Simulation summary

According to r2SCAN+rVV10, Cs6TiS4 (P63mc) has a density of 3.88 g/cm³, an energy above competing phases of 32 meV/atom and a cohesive energy of 3.32 eV/atom.

At the DFT (r2SCAN) level, cubic La3GaO (Pm-3m, #221) shows a density of 6.65 g/cm³, an energy above competing phases of 7 meV/atom, a cohesive energy of 5.02 eV/atom and a states at Fermi level of 0.54 per eV per atom.

At the DFT (r2SCAN) level, orthorhombic ordered HfGe0.5Si0.5 (Amm2, #38) shows a density of 10.91 g/cm³, an energy above competing phases of 27 meV/atom, a cohesive energy of 6.11 eV/atom and a states at Fermi level of 0.22 per eV per atom.

At the DFT (r2SCAN) level, MgPt5P (P4/mmm) shows a density of 16.11 g/cm³, an energy above competing phases of -76 meV/atom, a cohesive energy of 5.41 eV/atom and a states at Fermi level of 0.38 per eV per atom.

At the DFT (r2SCAN) level, monoclinic Sc3AlC4 (Cm, #8) shows a density of 3.39 g/cm³, an energy above competing phases of 188 meV/atom, a cohesive energy of 6.16 eV/atom and a states at Fermi level of 0.14 per eV per atom.

At the DFT (r2SCAN) level, tetragonal Rh2VSn (I4/mmm, #139) shows a density of 10.23 g/cm³, an energy above competing phases of -24 meV/atom, a cohesive energy of 5.19 eV/atom and a states at Fermi level of 0.37 per eV per atom.

At the DFT (r2SCAN) level, monoclinic Cu2CdGeTe3Se (Cm, #8) shows a density of 5.91 g/cm³, an energy above competing phases of 23 meV/atom and a cohesive energy of 3.03 eV/atom.

At the DFT (r2SCAN) level, rhombohedral TbNb2Fe9 (R-3m, #166) shows a density of 8.37 g/cm³, an energy above competing phases of 4 meV/atom and a states at Fermi level of 0.59 per eV per atom.

At the DFT (r2SCAN) level, Co5Al3 (Cmmm) shows a density of 6.83 g/cm³, an energy above competing phases of 26 meV/atom, a cohesive energy of 4.68 eV/atom and a states at Fermi level of 0.21 per eV per atom.

At the DFT (r2SCAN) level, tetragonal Ge3P4 (I-42m, #121) shows a density of 3.93 g/cm³, an energy above competing phases of 47 meV/atom and a cohesive energy of 3.57 eV/atom.

According to DFT (r2SCAN), BeCN2 (I-4m2) has a density of 2.15 g/cm³, an energy above competing phases of 57 meV/atom and a cohesive energy of 5.79 eV/atom.

At the DFT (r2SCAN) level, InO (I4/mmm) shows a density of 5.97 g/cm³, an energy above competing phases of -5 meV/atom and a cohesive energy of 4.17 eV/atom.

At the DFT (r2SCAN) level, SrCu3Ru4O12 (Im-3) shows a density of 7.04 g/cm³, an energy above competing phases of -1 meV/atom, a cohesive energy of 4.92 eV/atom and a states at Fermi level of 0.31 per eV per atom.

At the DFT (r2SCAN) level, hexagonal CaCdPb (P-62m, #189) shows a density of 7.19 g/cm³, an energy above competing phases of 9 meV/atom, a cohesive energy of 2.50 eV/atom and a states at Fermi level of 0.18 per eV per atom.

According to DFT (r2SCAN), cubic ordered Cd0.25Zn0.75Te (P-43m, #215) has a density of 5.63 g/cm³, an energy above competing phases of 12 meV/atom and a cohesive energy of 2.38 eV/atom.

According to DFT (r2SCAN), cubic Li4NiAl4Si4 (P-43m, #215) has a density of 2.49 g/cm³, an energy above competing phases of 130 meV/atom, a cohesive energy of 3.58 eV/atom and a states at Fermi level of 0.17 per eV per atom.